cotunnite-type CaH2 (Pnma) | PBEsol+D3(BJ) | harmonic average of the effective mass of holes over crystal directions 1.642 mₑ
ordered In0.75Ga0.25Se0.5S0.5 (P3m1) | PBE+D3(BJ) | lowest zone-center optical phonon frequency (negative if imaginary) 18.94 1/cm
ordered GaP0.25As0.25Sb0.5 (Cm), -1.6% (001) biaxial strain | SevenNet-0 (machine-learned potential) | volume per atom 25.3 Å^3/atom
WMoS2Se2 (P-6m2), -0.5% biaxial strain in the (0001) plane | PBE+D3(BJ) | E_strain 0.768 meV atom⁻¹ | ⟨σ_∥⟩ (tension positive) -1.331 GPa
Li2PbTiO4 (I-4m2), at 2 GPa | PBEsol (remark: doubtful: the gap is so narrow that the bands may be inverted) | harmonic average of the effective mass of holes over crystal directions 0.645 mₑ
GaB3As3Sb (Pmm2) | MACE-MPA-0 (machine-learned potential) | G_H 47.01 GPa | polycrystalline Young's modulus (Hill) 121.9 GPa | ν_H 0.297 | estimated Vickers hardness (empirical correlation) 7.099 GPa | aggregate compressional wave velocity V_P 5.472 km/s | v_t (polycrystal) 2.942 km/s
ordered Sn0.5Ge1.5SiN4 (Pm), +1.2% (001) biaxial strain | r2SCAN | calculated bandgap energy 2.67 eV
MgMnF4 (Cmmm), +1% uniaxial strain along [010] | PET-OMat-S (machine-learned potential) | E_strain 0.551 meV atom⁻¹ | uniaxial stress (tension positive) 1.406 GPa
ordered PbSe0.25Te0.75 (C2/m) | LDA | calculated direct gap E_g,dir 0.563 eV
K3Br2I (P-6m2) | SevenNet-0 (machine-learned potential) | volume per atom 41.9 Å^3/atom
ordered Sc0.5In0.5N (P4/mmm), uniaxial strain ∥ [110]: +2.4% | r2SCAN | calculated direct gap E_g,dir 1.254 eV
wurtzite BP | r2SCAN | ε_s 8.8 [observed: BP (phase not stated): static permittivity = 11 (zero frequency)]